First-principles data

r2SCAN predicts that the (100) facet of In2CdGeAs4 (space group I-42m, no. 121) (15.1 Å thick) has a work function of 3.95 eV.
HSE06 predicts that a (001) thin film of AuPtCa4 (≈11-Å-thick layer with the outermost Ca substituted by Sr, indices in the ordered crystal's lattice basis) has an electronic DOS in a window of about ±0.2 eV centered on the Fermi energy of 0.520 states/eV per atom.
r²SCAN+SOC predicts that the (110) facet of Al2AuTi3 (space group P4/mmm, no. 123) (4.0 Å thick) has a work function of 4.09 eV.
r2SCAN predicts that ordered Cd0.5Zn0.5S0.5Se0.5 (space group P-4m2, no. 115) has a lattice constant a of 4.058 angstrom and a c of 11.66 angstrom.
PBEsol predicts that a neutral Mn-on-Cu antisite in CuMnSeTe (space group Cm) (32-atom cell) has a mean radial displacement of the defect's first coordination shell (positive outward) of 0.051 angstrom and a maximum change in position of a host atom of 0.184 angstrom.
LDA predicts that a sheet of Hf2TiTe6 (space group R-3) (2 layers) has a work function of 5.10 eV.
rVV10 predicts that Bi substituting for Ca in rock-salt CaO (space group Fm-3m) (1 in 16) (remark: doubtful: it includes the strain energy of another functional's geometry) has a ΔE_sub of 6.47 eV.
r2SCAN gives Ga substituting for Ge in SnHfGe2O7 (space group C2) (25% Ga) a total magnetization of the cell of 1 μ_B and a maximum site-projected spin moment of 0.218 μ_B.